DFT results

Compound  Symmetry  Functional  Incompressibility [GPa]
N₈Ti₅V₂  I4/mmm  DFT (r2SCAN)  259